When Al [I4_1/amd] is calculated with LDA, the density of states within about 0.2 eV of the Fermi energy is 0.489 states/eV per atom and the avg. Fermi velocity v_F is 13.81 10⁵ m/s.